| crystal | space group | functional | result |
|---|---|---|---|
| Li₄SCl₂ | R3̄m, rhombohedral | r²SCAN | depth of absorption at 30.4 nm by TDDFT 612.0 nm; depth of absorption at 58.4 nm by TDDFT 19.6 nm; reflectance at 30.4 nm by TDDFT 0.14 %; reflectance at 58.4 nm by TDDFT 5.1 %; depth of absorption at 30.4 nm over that at 58.4 nm 31.3 |
| LiAlCl₄ | Pmn2₁, orthorhombic | LDA | depth of absorption at 30.4 nm by TDDFT 512.5 nm; depth of absorption at 58.4 nm by TDDFT 14.8 nm; reflectance at 30.4 nm by TDDFT 0.21 %; reflectance at 58.4 nm by TDDFT 6.0 %; depth of absorption at 30.4 nm over that at 58.4 nm 34.7 |
| MoAlB4 | P6/mmm | LDA | depth of absorption at 30.4 nm by TDDFT 17.0 nm; depth of absorption at 58.4 nm by TDDFT 7.7 nm; reflectance at 30.4 nm by TDDFT 1.01 %; reflectance at 58.4 nm by TDDFT 30.7 % |
| WBeB | P-6m2 | LDA | depth of absorption at 30.4 nm by TDDFT 22.4 nm; depth of absorption at 58.4 nm by TDDFT 6.8 nm; reflectance at 30.4 nm by TDDFT 0.30 %; reflectance at 58.4 nm by TDDFT 44.1 % |
| L12 YbAl₃ | - | r²SCAN | depth of absorption at 30.4 nm by TDDFT 22.8 nm; depth of absorption at 58.4 nm by TDDFT 192.4 nm; reflectance at 30.4 nm by TDDFT 0.45 %; reflectance at 58.4 nm by TDDFT 1.7 % |
| Rh₄H₃ | Fd3̄m, cubic | r²SCAN | depth of absorption at 30.4 nm by TDDFT 12.7 nm; depth of absorption at 58.4 nm by TDDFT 5.3 nm; reflectance at 30.4 nm by TDDFT 1.63 %; reflectance at 58.4 nm by TDDFT 16.6 % |
| EuPt₄B | P6/mmm, hexagonal | LDA | depth of absorption at 30.4 nm by TDDFT 11.8 nm; depth of absorption at 58.4 nm by TDDFT 6.2 nm; reflectance at 30.4 nm by TDDFT 2.31 %; reflectance at 58.4 nm by TDDFT 13.2 % |
| Cs2CrCl6 | Fm-3m | LDA | depth of absorption at 30.4 nm by TDDFT 151.3 nm; depth of absorption at 58.4 nm by TDDFT 9.3 nm; reflectance at 30.4 nm by TDDFT 0.39 %; reflectance at 58.4 nm by TDDFT 12.9 %; depth of absorption at 30.4 nm over that at 58.4 nm 16.2 |
| Li₂MgS₂ | P3̄m1, trigonal | LDA | depth of absorption at 30.4 nm by TDDFT 691.4 nm; depth of absorption at 58.4 nm by TDDFT 28.4 nm; reflectance at 30.4 nm by TDDFT 0.10 %; reflectance at 58.4 nm by TDDFT 5.1 %; depth of absorption at 30.4 nm over that at 58.4 nm 24.3 |
| Cr₂Ir₂C | R3̄m, rhombohedral | r²SCAN | depth of absorption at 30.4 nm by TDDFT 17.0 nm; depth of absorption at 58.4 nm by TDDFT 3.9 nm; reflectance at 30.4 nm by TDDFT 1.51 %; reflectance at 58.4 nm by TDDFT 33.1 % |
| Tc₃B₄C | P6̄m2, hexagonal | LDA | depth of absorption at 30.4 nm by TDDFT 21.4 nm; depth of absorption at 58.4 nm by TDDFT 5.2 nm; reflectance at 30.4 nm by TDDFT 0.65 %; reflectance at 58.4 nm by TDDFT 39.6 % |
| KP₃S₂ | P2₁/m, monoclinic | LDA | depth of absorption at 30.4 nm by TDDFT 122.2 nm; depth of absorption at 58.4 nm by TDDFT 19.6 nm; reflectance at 30.4 nm by TDDFT 0.29 %; reflectance at 58.4 nm by TDDFT 5.0 %; depth of absorption at 30.4 nm over that at 58.4 nm 6.2 |
| Rb2CrCl6 | I4/mmm | LDA | depth of absorption at 30.4 nm by TDDFT 77.1 nm; depth of absorption at 58.4 nm by TDDFT 8.1 nm; reflectance at 30.4 nm by TDDFT 0.49 %; reflectance at 58.4 nm by TDDFT 11.9 %; depth of absorption at 30.4 nm over that at 58.4 nm 9.5 |